M08-HX predicts that calcite-type cadmium carbonate (at 4.5 GPa) has a calculated smallest direct gap of 9.017 eV. M08-SO gives Cd3ZnS2Te2 in R3m a calculated smallest direct gap of 2.393 eV.